Computed values

Calculations on Ti substituting for Ta in Li2TaNbO6 (R3) (1 in 4) with LDA (remark: doubtful: it includes the strain energy of another functional's geometry) yield an energy of substitution of 2.54 eV.